Calculated properties

crystal  symmetry  case  lab value  method  calculated band gap [eV]
SrHfO3  Cmcm  in the SrPtO3 lattice  unstrained SrHfO3 (cubic perovskite, Pm-3m): band gap 6.1 eV  DD-r2SCANH  5.58
ZrGeO4  Cmmm  +3% biaxial strain in the (001) plane  -  r²SCAN  1.91